crystal	symmetry	system	method	remark	result	experiment
TiSTe	P-3m1	-	TM	-	DOS within ~0.2 eV of E_F 0.467 states/eV per atom	-
Cu4Hg2SiGeS8	Pm	-	CAM-B3LYP	-	computed smallest valence-to-conduction band gap at the same k-point 4.281 eV	-
RhMnF6	R-3	in the CoRhF6 lattice	r2SCAN meta-GGA	without LO-TO splitting	top zone-centre optical mode 516 cm-1	-
Pt5PdAg2	Amm2	-	r2SCAN-L	-	formation energy 0.01 eV per atom	-
MoCs2Br6	Fm-3m	-	r2SCAN meta-GGA	-	theoretical density 4.423 g/cm³; ⟨d_NN⟩ 2.838 angstrom; a 10.81 angstrom; mean Mo-site bond distance (CN = 6) 2.557 angstrom	a = 10.7 Å (cubic)
CoLa2Ge	R3m	in the La2CoSi lattice	r2SCAN meta-GGA	without LO-TO splitting	top zone-centre optical mode 256 cm-1	-
Hf2NaN3	P-3m1	biaxially strained by -0.5% in the (0001) plane	GGA-PBEsol	without LO-TO splitting	top zone-centre optical mode 640 cm-1	-
SnPtZn	F-43m	-	MS-PBEl	-	volume per atom 19.4 A^3/atom	-